When Fe2Hf3MnSb6 (No. 162) is calculated with LAK (remark: doubtful: it includes the strain energy of another functional's geometry), the energy of mixing from MnHfSb2 and FeHfSb2 in the P-3m1 structure is 144.3 meV/atom.